First-principles data

hydroxylated wurtzite ZnO(0001), with 5.6 bridging OH per nm², O atom (in C2H5O; bonded to C, and to Zn of the surface; accepting 2 H bonds from O) of reacted EtOH (split into C2H5O (on Zn) and H (on O)), coverage 0.92 per nm² | HSE06 ΔSCF on r2SCAN+rVV10 geometries (remark: not checked against measurements; the slab has an unscreened polarization field; other products may be lower) | core-level O 1s binding-energy shift (relative to O bonded to H and C in gaseous EtOH) -4.87 eV